Simulation summary

## ordered WSe1.25Te0.75 [P3m1], (0001) in-plane biaxial strain of +2%
r²SCAN+D3(BJ) results
strain normal to the (0001) plane: -0.970 %

## CePt2Zn3 [P6/mmm], -3% biaxial strain in the (0001) plane
GGA-PBEsol results
strain normal to the (0001) plane: 2.924 %

## La5ZnPb3 [P63/mcm], (0001) in-plane biaxial strain of -1.6%
r²SCAN results
strain normal to the (0001) plane: 1.787 %

## Zr3Se5Te [R3], (0001) in-plane biaxial strain of -3%
r²SCAN+D3(BJ) results
strain normal to the (0001) plane: 1.280 %

## CaLaPd2As2 [P-3m1], -1.5% biaxial strain in the (0001) plane
r²SCAN results
strain normal to the (0001) plane: 1.106 %

## W2MoVTe8 [P3m1], (0001) in-plane biaxial strain of -1.5%
r²SCAN+rVV10 results
strain normal to the (0001) plane: 0.779 %

## Ga4P2AsSb [P3m1], +3% biaxial strain in the (0001) plane
r²SCAN results
strain normal to the (0001) plane: -1.024 %

## Ge3SSe3Te2 [P3m1], (0001) in-plane biaxial strain of -2.4%
r²SCAN+D3(BJ) results
strain normal to the (0001) plane: 1.492 %

## BiSnPS6 [R3], +3% biaxial strain in the (0001) plane
r²SCAN+D3(BJ) results
strain normal to the (0001) plane: -3.332 %

## Mg2Sc2Pt3 [R-3m], (0001) in-plane biaxial strain of +1.5%
r²SCAN results
strain normal to the (0001) plane: -1.351 %

## ScZnGaO4 [R3m], (0001) in-plane biaxial strain of -1.2%
r²SCAN results
strain normal to the (0001) plane: 1.061 %

## Mg3Hg2SeTe4 [R3m], -1% biaxial strain in the (0001) plane
HSE results
strain normal to the (0001) plane: 0.788 %

## Sc3VRu4 [R-3m], (0001) in-plane biaxial strain of -1.5%
r²SCAN results
strain normal to the (0001) plane: 1.602 %

## NaUO4 [R-3m], (0001) in-plane biaxial strain of +3.6%
r²SCAN results
strain normal to the (0001) plane: -3.620 %

## Zr3Ta4C7 [R3m], -1.5% biaxial strain in the (0001) plane
r²SCAN results
strain normal to the (0001) plane: 0.911 %

## CuAlF6 [P-3], (0001) in-plane biaxial strain of -1.6%
GGA-PBEsol results
remark: doubtful
strain normal to the (0001) plane: 0.901 %

## ZnInAsSe [R3m], (0001) in-plane biaxial strain of +1.5%
HSE results
strain normal to the (0001) plane: -0.882 %

## β-indium(II) selenide, (0001) in-plane biaxial strain of -2%
r²SCAN+D3(BJ) results
strain normal to the (0001) plane: 1.297 %

## InMgSb [R3m], (0001) in-plane biaxial strain of -3.6%
r²SCAN results
strain normal to the (0001) plane: 4.146 %

## SnPbSi4CGe5 [R3], (0001) in-plane biaxial strain of +0.8%
r²SCAN results
strain normal to the (0001) plane: -0.288 %

## InGaAl3P5 [R3m], (0001) in-plane biaxial strain of +3.6%
r²SCAN results
strain normal to the (0001) plane: -1.666 %

## Sn3HfS3Se5 [P3m1], +2% biaxial strain in the (0001) plane
r²SCAN+rVV10 results
strain normal to the (0001) plane: -1.581 %

## Ag3Mn3VS8 [R-3m], -0.75% biaxial strain in the (0001) plane
GGA-PBEsol results
strain normal to the (0001) plane: 0.827 %

## Ba2BiBr [R-3m], (0001) in-plane biaxial strain of -1%
HSE results
strain normal to the (0001) plane: 1.124 %

## ZrSnPtS6 [P3m1], (0001) in-plane biaxial strain of +1%
HSE06+D3 results
strain normal to the (0001) plane: -0.784 %

## Mg3La3Pt2Pd [P-62m], (0001) in-plane biaxial strain of +1%
r²SCAN results
strain normal to the (0001) plane: -1.143 %

## MgNi2Te3 [P6322], (0001) in-plane biaxial strain of -0.8%
r²SCAN results
strain normal to the (0001) plane: 1.058 %

## MgCd2ZnTe4 [R3m], -2.25% biaxial strain in the (0001) plane
r²SCAN results
strain normal to the (0001) plane: 1.719 %

## MgZn6Se5Te2 [R3m], -0.8% biaxial strain in the (0001) plane
r²SCAN results
strain normal to the (0001) plane: 0.482 %

## NiGe4 [P3121], (0001) in-plane biaxial strain of -1%
r²SCAN results
strain normal to the (0001) plane: 0.861 %

## Ta2WN3 [P3], (0001) in-plane biaxial strain of -4.5%
r²SCAN results
strain normal to the (0001) plane: 3.443 %

## Pb6SSe4Te [P3m1], (0001) in-plane biaxial strain of -1.2%
HSE results
strain normal to the (0001) plane: 1.226 %